{"formula": "self-trapped holes (a peroxide at charge +2) in amorphous In-Ga oxide (In:Ga = 1:5)", "case": "mean over sites at the top of the valence band, Fermi level at the conduction band minimum, against the perfect film", "xc": "HSE06 (relaxed in HSE06)", "remark": "a learned potential made the glass; not checked against measurements, and a related check on crystals missed", "charged-state formation energy (q = +2) [eV]": 4.28, "charged-state formation energy (q = +1) [eV]": 2.36}
{"formula": "pre-reaction complex of the gas-phase protolysis TiI4 + CH3CH2OH → Ti(CH3CH2O)I3 + HI", "case": "singlet", "xc": "r²SCAN-D4//ωB97X-D3(BJ)", "remark": "not checked against measurements", "ΔH(298 K) relative to separated reactants [kJ mol⁻¹]": -40.6}
{"formula": "TiO2(001) (anatase, hydroxylated, terminal OH at 4.7 nm⁻²)", "case": "surface O atom (bonded to Ti, and to Ti of the adsorbate; 0.5 Å below the adsorbate-free surface's top heavy atom) beside the adsorbed product of the step O-H* + TiBr4 → O-TiBr3* + HBr, coverage 0.78 per nm²", "xc": "PBEsol ΔSCF on r²SCAN+rVV10 geometries", "remark": "its lab check passed, but had no case like this; the real surface's full reconstruction is left out; the product may have lower forms", "E_B(O 1s) (adsorbate-free surface E_vac = 0, calibrated to one experimental line) [eV]": 535.81, "O 1s core-level shift with respect to the substrate line [eV]": 0.12}
{"formula": "cubic ordered ZnSe0.25S0.75", "sg": "P-43m", "case": "rhenium replacing zinc, an ordered alloy", "xc": "r²SCAN with HSE06 band edges", "ZPL position for electron capture by a center of charge +2 [eV]": 2.28, "relaxation energy E_rel (electron capture, initial charge +2) [eV]": 0.24, "mean phonon energy ħω for electron capture at q = +2 [meV]": 26, "Huang–Rhys factor (lower bound) for electron capture in the +2 charge state": 9.3, "classical barrier for nonradiative electron capture in the +2 charge state [eV]": 4.22, "PL band width W(300 K) for electron capture by the +2 state [eV]": 0.28}
{"formula": "amorphous InGaZnO_x (In/Ga/Zn molar ratio 2/3/1)", "case": "O atom (bonded to 1 In and 3 Ga; to 1 In and 2 Ga without the defect; 2.59 Å from the defect) at interstitial H (charge -1; as H on metal; nearest metals Ga at 1.9 Å, Ga at 2.0 Å, In at 2.0 Å, Zn at 2.6 Å and In at 3.3 Å)", "xc": "HSE06 on r²SCAN geometries", "remark": "such values missed their lab check; a learned potential made the glass; usually not the lowest form at this charge", "nuclear quadrupole coupling constant C_Q of ¹⁷O [MHz]": -3.42}
{"formula": "the reaction Ru(dmpd)2* + H* → Ru(dmpd)* + Hdmpd* on Ru(0001)", "case": "Hdmpd: 2,4-dimethyl-1,3-pentadiene, dmpd: 2,4-dimethylpentadienyl", "xc": "harmonic transition-state theory on r²SCAN+rVV10//rev-vdW-DF2", "remark": "the same calculation in rev-vdW-DF2 missed its lab check on barriers; the path may rise further; the barrier may be far too high, as the path may not begin at the reactant's lowest pose; only an estimate, as no saddle converged", "log₁₀(k_1/s⁻¹), forward step, per site with θ = 1 for each adsorbed reactant, T = 200 °C": 5.9, "log₁₀(k_1/s⁻¹), forward step, per site with θ = 1 for each adsorbed reactant, T = 300 °C": 6.9, "log₁₀(k_1/s⁻¹), forward step, per site with θ = 1 for each adsorbed reactant, T = 400 °C": 7.7, "log10(k_rev/s⁻¹) at 300 °C, per site at unit coverages": -16.2}
{"formula": "protolytic cleavage of a ligand from TaBr5 by (CH3)3CNH2 yielding Ta((CH3)3CNH)Br4 and HBr in the gas phase", "xc": "PBE0-D3(BJ)//ωB97X-D3(BJ)", "remark": "the same calculation in ωB97M-V missed its lab check on activation energies", "ΔH‡ (298 K, singlet path, vs. separated reactants) [kJ mol⁻¹]": 27.5}
{"formula": "amorphous InGaZnO4 of low density (4.75 g/cm³)", "case": "mean spectrum of 8 random O atoms, defect-free, quenched sample 5, 1 eV broadening, energy scale calibrated to ZnO's measured peak", "xc": "r²SCAN with half a core hole", "remark": "such values missed their lab check; a learned potential made the glass", "O K-edge absorption threshold (taken at a cross-section of 0.25 Mb) [eV]": 532.18, "O K-edge XAS intensity-weighted average energy (IWAE, 528–548 eV) [eV]": 538.98, "O K-edge absorption peak energy (single peak) [eV]": 536.2}
{"formula": "rhodium thermal ALD on a Rh(100) substrate with [Rh(hfac)(CO)2] as precursor and O3 and H2 as first and second co-reactants", "case": "doses: 10 Pa for 2 s then 100 Pa for 10 s then 100 Pa for 10 s, with 5 s purges, hfac: hexafluoroacetylacetonate", "xc": "a mean-field microkinetic model on optB88-vdW//rev-vdW-DF2 (worse than guessing on published processes)", "remark": "this model missed its lab check; the model has no sink for the precursor's carbon, so any that stays limits growth; saturation is unsure, as dense layers rebuild the surface", "T_min of the ALD window (scan range 50–400 °C) [°C]": 50}
{"formula": "gas-phase silylation WH2Cp2 + SiHCl3 → WH(SiCl3)Cp2 + H2", "xc": "ωB97X-D3(BJ)", "ΔS_rxn at 298 K and 1 bar [J/(mol K)]": -54.5, "change in zero-point energy on reaction [kJ mol⁻¹]": -12.7}
{"formula": "wurtzite OZn", "sg": "P6_3mc", "case": "complex formed by interstitial hydrogen and indium replacing zinc, net spin 1 μB at charge +1 and 0 μB at charge 0, in a metastable form at charge 0", "xc": "r2SCAN", "remark": "one charge is never the lowest (negative U); the pair isn't bound at some charges; one charge would lose its carrier to a band; from an extrapolated curve; such values missed their lab check", "energy released on relaxing charge state 0 from the equilibrium geometry of charge state +1 to its own [eV]": 0.49, "Huang–Rhys factor in charge state 0, starting from the geometry of charge state +1": 18}
{"formula": "P-doped AlN (P63mc, 2.78% of N sites substituted, 1.3×10²¹ cm⁻³)", "case": "periodic array of neutral dopants, at the undoped r2SCAN lattice, no spin-orbit coupling", "xc": "HSE06 on r²SCAN geometries", "remark": "not checked against measurements; the valence band edge is ill-defined", "calculated second-lowest gap impurity band, mean position relative to the valence band maximum [eV]": 0.71, "calculated lower edge of the second-lowest in-gap impurity band relative to the valence band maximum [eV]": 0.60, "calculated E_top(second-lowest impurity band, in gap) − E_VBM [eV]": 0.85, "occupation of the second in-gap impurity band counted up from the lowest [%]": 100, "localisation on P of the next-to-lowest impurity band in the gap [%]": 37, "phosphorus-neighbour weight of the 2nd-lowest impurity band in the gap [%]": 14}
{"formula": "bixbyite In2O3", "sg": "Ia-3", "case": "interstitial nickel, charge +4, no free-carrier scattering, 1e20 defects/cm³", "xc": "PBEsol (partly with r²SCAN force constants) + T-matrix and Boltzmann transport", "remark": "the same calculation in r2SCAN missed its lab check on dopants that give free carriers; the defect's scattering is probably a little low", "thermal conductivity (lattice part, 200 K) [W m⁻¹ K⁻¹]": 10.1, "thermal conductivity (lattice part, 400 K) [W m⁻¹ K⁻¹]": 5.96, "thermal conductivity (lattice part, 600 K) [W m⁻¹ K⁻¹]": 4.47}
{"formula": "wurtzite GaN", "sg": "P6_3mc", "case": "complex formed by zinc replacing gallium and scandium replacing gallium, charge 0, spin 1/2, about Cs symmetry, nucleus: Ga with 4 N at 1.93 to 1.96 Å, 1.95 Å from the atom with the most spin, mean of 2 alike", "xc": "r²SCAN on HSE06 geometries", "remark": "the isotropic part lacks core polarization; in a test radical the isotropic part was over 25% off the all-electron value", "isotropic hf interaction constant a of ⁶⁹Ga [MHz]": -74.0, "anisotropic part (A∥ − a_iso)/2 of the ⁶⁹Ga hyperfine interaction [MHz]": 1.71}
{"formula": "diamond cubic Si", "sg": "Fd-3m", "case": "complex formed by a substitutional bismuth dopant and a substitutional gold dopant, charge -1, spin 1/2, about C1 symmetry, nucleus: Au with 3 Si at 2.35 to 2.38 Å and 1 Bi at 2.78 Å, part of the defect, 2.38 Å from the atom with the most spin", "xc": "DD-PBE0 on HSE06 geometries", "remark": "transition-metal guests' couplings missed their lab check; the orbital term is left out, and may be large", "isotropic hyperfine parameter a for ¹⁹⁷Au [MHz]": -31.7, "b(¹⁹⁷Au) (A_∥ = A_iso + 2b) [MHz]": 18.3}
{"formula": "atomic H on Co–Si-terminated CoSi(100) in the presence of 6.8 adsorbed CH3 per nm²", "case": "1.17 nm² cell", "xc": "rev-vdW-DF2", "Bader net charge Q_ads [e]": -0.26, "adsorption-induced work function change [eV]": 0.00, "largest harmonic frequency of the adsorbed species [cm-1]": 1379}